| Formula | Space group | System | Functional | Remark | Result |
|---|---|---|---|---|---|
| CaF₂ | #225 | B substituting for Ca, Δμ_i = 0 for all elements, relative to the elemental phases | rev-vdW-DF2 with HSE06 band edges | not checked against measurements | energy of defect formation with the Fermi level at the gap centre 5.51 eV; most stable charge state with the Fermi level at midgap 1 e |
| cubic AlP | - | Ge substituting for P, Δμ_i = 0 for all elements, relative to the elemental phases | rev-vdW-DF2 with HSE06 band edges | not checked against measurements | energy of defect formation with the Fermi level at the gap centre 2.40 eV; most stable charge state with the Fermi level at midgap -1 e |
| alpha-quartz SiO₂ | #154 | Gd substituting for Si, Δμ_i = 0 for all elements, relative to the elemental phases | HSE06 | the guest's 4f shell is frozen; not checked against measurements | energy of defect formation with the Fermi level at the gap centre 1.43 eV; most stable charge state with the Fermi level at midgap -1 e; energy of formation for net charge +3 with the electron chemical potential at the VBM 1.06 eV; energy of formation for net charge +1 with the electron chemical potential at the VBM 1.88 eV; energy of formation for net charge -1 with the electron chemical potential at the VBM 5.34 eV |
| alpha-GeSe | #62 | Si substituting for Ge, Δμ_i = 0 for all elements, relative to the elemental phases | rev-vdW-DF2 with HSE06 band edges | not checked against measurements | energy of defect formation with the Fermi level at the gap centre 0.50 eV; most stable charge state with the Fermi level at midgap 0.00 e |
| zinc-blende InAs | #216 | Bi substituting for As, Δμ_i = 0 for all elements, relative to the elemental phases | HSE06 | not checked against measurements | energy of defect formation with the Fermi level at the gap centre 0.97 eV; most stable charge state with the Fermi level at midgap 0.00 e; energy of formation for net charge 0 with the electron chemical potential at the VBM 0.97 eV |
| InAl₇N₈ | #8 | H substituting for N, ordered alloy, 4b site with 3 Al and 1 In nearest neighbors at an average distance of 1.92 Å, chemical potentials set to those of the pure elements | HSE06 | not checked against measurements | energy of defect formation with the Fermi level at the gap centre 3.80 eV; most stable charge state with the Fermi level at midgap 2 e; energy of formation for net charge +2 with the electron chemical potential at the VBM -0.75 eV; energy of formation for net charge 0 with the electron chemical potential at the VBM 4.21 eV |
| GeSi3 | P-4m2 | Mo on Si's site, an ordered alloy, on the 1c site with 4 Si neighbours at a mean 2.36 Å, with the pure elements as reservoirs | HSE06 | a hybrid suits this metal reservoir poorly; not checked against measurements | energy of defect formation with the Fermi level at the gap centre 2.92 eV; most stable charge state with the Fermi level at midgap 0.00 e; energy of formation for net charge 0 with the electron chemical potential at the VBM 2.92 eV; energy of formation for net charge -1 with the electron chemical potential at the VBM 3.79 eV |
| zinc-blende GaP | #216 | interstitial Mo, Δμ_i = 0 for all elements, relative to the elemental phases | r²SCAN with HSE06 band edges | a lower state may be missing; not checked against measurements | energy of defect formation with the Fermi level at the gap centre 3.65 eV; most stable charge state with the Fermi level at midgap 0.00 e |
| α-SnO | - | interstitial As, Δμ_i = 0 for all elements, relative to the elemental phases | rev-vdW-DF2 with HSE06 band edges | an unsure finite-size correction; a lower state may be missing; not checked against measurements | energy of defect formation with the Fermi level at the gap centre 2.89 eV; most stable charge state with the Fermi level at midgap -1 e |
| paratellurite (TeO₂) | - | B substituting for Te, Δμ_i = 0 for all elements, relative to the elemental phases | HSE06 | not checked against measurements | energy of defect formation with the Fermi level at the gap centre -2.83 eV; most stable charge state with the Fermi level at midgap -1 e; energy of formation for net charge +1 with the electron chemical potential at the VBM -2.41 eV; energy of formation for net charge -1 with the electron chemical potential at the VBM -0.73 eV |
| HfO₂ | #29 | Al substituting for Hf, Δμ_i = 0 for all elements, relative to the elemental phases | rev-vdW-DF2 with HSE06 band edges | not checked against measurements | energy of defect formation with the Fermi level at the gap centre 2.99 eV; most stable charge state with the Fermi level at midgap -1 e |
| Zn₂SnO₄ | #91 | Gd substituting for Zn, substitutional on Wyckoff site 4c, surrounded by 4 oxygen atoms at a mean 1.99 Å, atoms taken from and returned to the pure elements | r²SCAN with HSE06 band edges | the guest's 4f shell is frozen; not checked against measurements | energy of defect formation with the Fermi level at the gap centre -5.24 eV; most stable charge state with the Fermi level at midgap 1 e |
| zinc-blende BP | - | Zr substituting for B, Δμ_i = 0 for all elements, relative to the elemental phases | rev-vdW-DF2 with HSE06 band edges | not converged with the cell's size; not checked against measurements | energy of defect formation with the Fermi level at the gap centre 4.63 eV; most stable charge state with the Fermi level at midgap 1 e |
| orthorhombic Sb2Se3 | Pnma | B on Sb's site, on the 4c site with 6 Se neighbours at a mean 2.95 Å, with the pure elements as reservoirs | rev-vdW-DF2 with HSE06 band edges | not checked against measurements | energy of defect formation with the Fermi level at the gap centre 1.28 eV; most stable charge state with the Fermi level at midgap 0.00 e |
| zinc-blende AlAs | #216 | Ge substituting for As, Δμ_i = 0 for all elements, relative to the elemental phases | HSE06 | not checked against measurements | energy of defect formation with the Fermi level at the gap centre 1.81 eV; most stable charge state with the Fermi level at midgap -1 e; energy of formation for net charge +1 with the electron chemical potential at the VBM 2.32 eV; energy of formation for net charge 0 with the electron chemical potential at the VBM 2.41 eV; energy of formation for net charge -1 with the electron chemical potential at the VBM 2.86 eV |
| rutile MgF₂ | #136 | W substituting for Mg, Δμ_i = 0 for all elements, relative to the elemental phases | HSE06 | a hybrid suits this metal reservoir poorly; not checked against measurements | energy of defect formation with the Fermi level at the gap centre 6.10 eV; most stable charge state with the Fermi level at midgap 1 e; energy of formation for net charge +4 with the electron chemical potential at the VBM -4.49 eV; energy of formation for net charge +3 with the electron chemical potential at the VBM -4.12 eV; energy of formation for net charge +2 with the electron chemical potential at the VBM -2.40 eV; energy of formation for net charge +1 with the electron chemical potential at the VBM 1.36 eV |
| YAG (Y₃Al₅O₁₂) | #230 | W substituting for Al, at the 16a Wyckoff position, CN = 6 (O), d_avg = 1.92 Å, Δμ_i = 0 for all exchanged species, referenced to the pure elements | HSE06 | a hybrid suits this metal reservoir poorly; not checked against measurements | energy of defect formation with the Fermi level at the gap centre 4.20 eV; most stable charge state with the Fermi level at midgap 2 e; energy of formation for net charge +3 with the electron chemical potential at the VBM -4.57 eV; energy of formation for net charge +2 with the electron chemical potential at the VBM -2.09 eV; energy of formation for net charge +1 with the electron chemical potential at the VBM 1.30 eV; energy of formation for net charge 0 with the electron chemical potential at the VBM 5.66 eV |
| rutile (TiO₂) | - | Ce substituting for Ti, Δμ_i = 0 for all elements, relative to the elemental phases | HSE06 | a hybrid suits this metal reservoir poorly; not checked against measurements | energy of defect formation with the Fermi level at the gap centre -0.03 eV; most stable charge state with the Fermi level at midgap 0.00 e; energy of formation for net charge +2 with the electron chemical potential at the VBM -0.61 eV; energy of formation for net charge 0 with the electron chemical potential at the VBM -0.03 eV |
| diamond cubic Si | #227 | substitutional Zr, Δμ_i = 0 for all elements, relative to the elemental phases | r²SCAN with HSE06 band edges | not checked against measurements | energy of defect formation with the Fermi level at the gap centre 1.95 eV; most stable charge state with the Fermi level at midgap 0.00 e |
| 3R-MoS₂ | #160 | N substituting for S, at the 3a Wyckoff position, CN = 3 (Mo), d_avg = 2.40 Å, Δμ_i = 0 for all exchanged species, referenced to the pure elements | r²SCAN+rVV10 with HSE06 band edges | not checked against measurements | energy of defect formation with the Fermi level at the gap centre 1.54 eV; most stable charge state with the Fermi level at midgap -1 e |
| alpha-Al₂O₃ | - | Ba substituting for Al, Δμ_i = 0 for all elements, relative to the elemental phases | rev-vdW-DF2 with HSE06 band edges | not converged with the cell's size; not checked against measurements | energy of defect formation with the Fermi level at the gap centre 7.29 eV; most stable charge state with the Fermi level at midgap -1 e |
| hexagonal BN | - | W substituting for B, Δμ_i = 0 for all elements, relative to the elemental phases | r²SCAN+rVV10 with HSE06 band edges | not converged with the cell's size; not checked against measurements | energy of defect formation with the Fermi level at the gap centre 7.62 eV; most stable charge state with the Fermi level at midgap 1 e |
| GaAl₇N₈ | #8 | interstitial Co, atomically ordered alloy, each species in equilibrium with its pure elemental phase | r²SCAN with HSE06 band edges | a lower state may be missing; not checked against measurements | energy of defect formation with the Fermi level at the gap centre 4.88 eV; most stable charge state with the Fermi level at midgap 1 e |
| 2H-MoTe2 | P63/mmc | interstitial Cl, with the pure elements as reservoirs | r²SCAN+rVV10 with HSE06 band edges | a lower state may be missing; not converged with the cell's size; not checked against measurements | energy of defect formation with the Fermi level at the gap centre 1.05 eV; most stable charge state with the Fermi level at midgap -1 e |